First-principles data

At the r2SCAN meta-GGA level, La2Ir7 (R-3m) shows an interband ε_2 at 3 eV of 16 and an interband ε_2 at 5 eV of 9.3.

At the r2SCAN meta-GGA level, Ti₂CoP (titanium cobalt phosphide) (No. 11) shows a free-carrier plasma energy without interband screening of 3.38 eV, a lowest of the three principal unscreened plasma energies of 2.72 eV, an energy of the lowest plasmon mode of 19.09 eV, a total solar absorptance of an opaque surface of 44 %, a T_lum (film thickness 10 nm) of 22 % and a hyperbolic spectral bandwidth Δ(ħω) of 0.00 eV.

At the r2SCAN meta-GGA level, La₂Mg₁₂Ga₇ intermetallic (No. 147) shows an average Bader volume per La atom of 25.8 Å3, an average Bader volume per Mg atom of 8.1 Å3 and an average Bader volume per Ga atom of 44.5 Å3.

At the r2SCAN meta-GGA level, Zr5CrSb2 (I4/mcm) shows a largest sphere-integrated spin magnetic moment of 2.84 μ_B.

At the r2SCAN meta-GGA level, ScMgIn intermetallic (No. 194) shows a reflectivity for light of wavelength 450 nm of 44 %, a reflectivity for light of wavelength 550 nm of 41 %, a reflectivity for light of wavelength 633 nm of 48 % and a reflectivity for light of wavelength 650 nm of 51 %.

At the r²SCAN+rVV10 level, C₁₃H₁₄N₂O₂ (No. 2) shows a CBM effective mass of 15.00 m_0.

At the r2SCAN meta-GGA level, Sr₂RhCu₃ intermetallic (No. 69) shows a Sr 4d projected DOS at the Fermi level (states/eV per Sr atom) of 0.29, a Rh 4d projected DOS at the Fermi level (states/eV per Rh atom) of 0.74 and a Cu 3d projected DOS at the Fermi level (states/eV per Cu atom) of 0.13.

According to r2SCAN meta-GGA, V₅PdPt₄ intermetallic (No. 123) has a V 3d projected DOS at the Fermi level (states/eV per V atom) of 1.13, a Pd 4d projected DOS at the Fermi level (states/eV per Pd atom) of 0.31 and a Pt 5d projected DOS at the Fermi level (states/eV per Pt atom) of 0.24.